First-principles data

Fe3Pt [Pm-3n]
functional: r²SCAN
mean density of states in a window of roughly ±0.4 eV centred on EF: 0.500 states/eV per atom
spin polarization near the Fermi level: -46.94 %
maximum spin magnetic moment on a single atom: 3.075 μB
expt.: Fe3Pt (ordered fcc, Pm-3m): ordered moment = 2.7 μB (for Fe)

(1 1 0) cubic Au2GaZr surface [Fm-3m], 4.6 Å film
functional: r2SCAN+SOC
vacuum work function: 4.34 eV

monoclinic Al3Ga4N8Sc [Cm], neutral gallium-on-aluminum antisite (site 2 of 3), 32-atom cell
functional: SCAN+rVV10
calculated largest gap near EF: 3.018 eV
calculated occupied-unoccupied gap: 3.018 eV

monoclinic zirconium(IV) molybdate [C2/m]
functional: rSCAN
strong-absorption onset (α = 10 μm⁻¹): 3.635 eV
589 nm reflectivity: 14.62 %
RI at 589 nm: 2.238
Im(ñ) at 589 nm: 0.000
RI at 193 nm: 2.178
Im(ñ) at 193 nm: 0.928

Hf6MnAsP [P-6]
functional: GGA-PBEsol
mean density of states in a window of roughly ±0.4 eV centred on EF: 0.802 states/eV per atom
spin polarization near the Fermi level: 0.02 %
maximum spin magnetic moment on a single atom: 0.805 μB
Hf6MnAs2–Hf6MnP2 mixing energy (P-62m endmembers as reference): -1.310 meV per atom

(1 0 0) tetragonal MgNiSi surface [P4/nmm], 5.8 Å film
functional: LDA
vacuum work function: 4.56 eV

tetragonal As3CsMg2Zn2 [P-4m2], barium substituting for cesium, 1 in 4
functional: AM05
remark: doubtful: it includes the strain energy of another functional's geometry
energy of substitution: -0.32 eV

tetragonal CaPt2SiZn [P4/nmm], neutral calcium vacancy, 30-atom cell
functional: r²SCAN
average displacement of first-nearest-neighbor atoms away from the defect site: -0.023 Å
maximum change in position of a host atom: 0.080 Å

(1 0 0) tetragonal dipalladium silicide surface [P4/nmm], 9.3 Å film
functional: r2SCAN+rVV10
remark: doubtful: it includes the strain energy of another functional's geometry
γ_surf: 1.65 J m-2

(0 1 0) orthorhombic dicalcium manganate surface [Pbam], 9.2 Å film
functional: GGA-PBEsol
maximum spin magnetic moment on a single atom: 2.543 μB

(11-20) hexagonal AsCaPt surface [P-6m2], 10.5 Å film
functional: MVS
vacuum work function: 4.16 eV

monoclinic MgNb2O8Ti [C2], neutral niobium vacancy (4-fold site), 24-atom cell
functional: PBEsol+U+SOC
total spin moment ms of the cell: 5 μB
maximum spin magnetic moment on a single atom: 0.973 μB
largest magnitude of the atomic orbital moment μL: 0.003 μB

(11-20) trigonal Br6CsGeSc surface [P312], 3.5 Å film
functional: HSE06
calculated Eg^dir: 3.683 eV

Pd9CuIn2 [P4/mmm], neutral Cu-on-Pd antisite (site 2 of 4), 24-atom cell
functional: HISS
mean density of states in a window of roughly ±0.4 eV centred on EF: 0.464 states/eV per atom

tetragonal CuNi4 [I4/m]
functional: PET-OMat-S (machine-learned potential)
formation energy: 0.03 eV per atom

(1 1 0) tetragonal N5ScZr4 surface [I4/m], 20.3 Å film
functional: LDA
mean density of states in a window of roughly ±0.2 eV centred on EF: 0.287 states/eV per atom